DFT results

ScInGaAlN4 (space group P2/m, monoclinic) by DFT-PBE => ΔH_mix relative to ScIn2AlN4 (P2/m) and ScGa2AlN4 (P2/m) -6.357 meV per atom